B4 zinc monoxide, Li_Zn–Ag_Zn, charge -1, spin 1/2, about Cs symmetry, nucleus: Zn with 4 O at 1.94 to 1.99 Å, 3.0 Å from the atom with the most spin, mean of 2 alike | r2SCAN on HSE06 geometries | eQV_zz/h (⁶⁷Zn): -9.24 MHz | atomic spin population (Voronoi partitioning): 0.006 electrons